Simulation summary

## geikielite (MgTiO₃), (112̄0) biaxial strain, ε = +1%
BEEF-vdW results
computed minimum direct band gap: 3.484 eV
measured: unstrained MgTiO3 (geikielite, R-3): band gap 3.7 eV

## rhombohedral ZrS₂ in R3̄m, (0001) biaxial strain, ε = +3%
evGW0@r²SCAN results
computed minimum direct band gap: 2.580 eV

## Mg2SnGeN4 in Pmn21, -1% uniaxial strain along [100]
LDA results
computed minimum direct band gap: 1.514 eV

## cubic TaRuP in F4̄3m
LDA results
computed minimum direct band gap: 1.701 eV

## trigonal AlBN₂ in P3m1, (0001) biaxial strain, ε = -0.5%
GGA-PBEsol results
computed minimum direct band gap: 5.026 eV

## monoclinic ordered InAs₀.₂₅P₀.₇₅ in Cm, with the lattice vectors of In₄SbP₃
HSE12s results
computed minimum direct band gap: 0.841 eV

## SO3 in P21/c, +2% biaxial strain in the (010) plane
evGW@r²SCAN results
computed minimum direct band gap: 10.47 eV

## CaHgAsCl in R-3m
B3LYP results
computed minimum direct band gap: 0.860 eV

## LaMoN3 in Cmcm
DD-r²SCANH results
computed minimum direct band gap: 2.094 eV

## tetragonal RbCuC₂ in P4/mmm
HISS+SOC results
computed minimum direct band gap: 3.622 eV

## monoclinic Ba₂AgAuSb₂ in Pc, under uniaxial strain of -0.5% in the [100] direction
HSE results
computed minimum direct band gap: 0.513 eV

## trigonal SrAl₂C₂ in P3̄m1, (0001) biaxial strain, ε = -1%
M06 results
computed minimum direct band gap: 2.950 eV